Computed values

- Sr2Au3Zn4Al [P-4m2]: r²SCAN quadrupole coupling size (Al) 5.77 MHz, highest NQR line (Al) 1.73 MHz